At the GGA-PBEsol level, the (0001) V6CSb2Te2 surface (R-3m) shows a specific surface energy of 1.18 J/m2.

At the r2SCAN+U level, MnCrOF2 (P2/m) shows a density of 4.42 g/cc and an energy above the convex hull of competing phases of 102 meV per atom.

According to r2SCAN meta-GGA, Ir5Ta2Si (P-62m) has a net spin moment of 0.00 Bohr magnetons per atom.

At the r2SCAN meta-GGA level, RaSnWO6 (P21/m) shows an E_f of -2.41 eV per atom.

At the r2SCAN meta-GGA level, Sc3SrAs3 (P4/nmm) shows a density of 4.51 g/cc, an energy above the convex hull of competing phases of 227 meV per atom, a cohesive energy of 4.40 eV per atom and a total density of states (TDOS) at E_F of 0.34 per eV per atom.

According to r2SCAN+U+rVV10, WCrF7 (C2/c) has a net spin moment of 0.00 Bohr magnetons per atom.

At the r2SCAN meta-GGA level, ReCs3F8 (I4/mmm) shows an average volume per atom of 20.5 Å^3/atom.

According to r2SCAN+U, Fe2O5As (C2/m) has an E_f of -1.56 eV per atom.

At the r2SCAN meta-GGA level, KBe5Al4B11O28 (P2) shows a density of 3.23 g/cc, an energy above the convex hull of competing phases of -23 meV per atom and a cohesive energy of 6.56 eV per atom.

At the G₀W₀@r2SCAN level, SrLiP (P6_3/mmc) (start: r²SCAN) shows a smallest vertical quasi-particle gap at the G₀W₀ level with an r²SCAN reference of 2.60 eV and a ΔE_g (direct minus fundamental, G0W0 from r²SCAN) of 0.06 eV.

According to r2SCAN meta-GGA, GdY3RuI5 (Aem2) has an E_f of -1.27 eV per atom.

According to HSEsol, AlLiSiSe4 (I-4) has an E_f of -0.92 eV per atom.